Computed values

HfNb2Mo [Cmmm] by BEEF-vdW => atomic volume 18 Å³/atom
MgPbTi2O6 [Pmm2] by DFT (r2SCAN) => atomic volume 13 Å³/atom
GaB3As2PSb [Cm] by hybrid DFT (HSE06) => atomic volume 16 Å³/atom
Sr2Ru2NiIrAs4 [C222], (010) biaxial strain, ε = -2.4% by r2SCAN+SOC => atomic volume 19 Å³/atom
LaThN2I [P21/m], at 2 GPa by SevenNet-0+D3(BJ) (machine-learned potential) => atomic volume 24 Å³/atom
VZn5 [Cmmm] by DFT (LDA) => atomic volume 13 Å³/atom
Li6PO5I [F-43m] by SOGGA => atomic volume 11 Å³/atom
SrMgAg [P4/nmm] by DFT (r2SCAN) => atomic volume 29 Å³/atom
Pd5Ni [P4/mmm] by SevenNet-0 (machine-learned potential) => atomic volume 15 Å³/atom
ScAl4N5 [I-4m2] by DFT (PBEsol) => atomic volume 11 Å³/atom
SrAu3Ga2 [P6/mmm] by SCAN => atomic volume 20 Å³/atom
RuNiCuAl3 [Amm2] by DFT (r2SCAN) => atomic volume 13 Å³/atom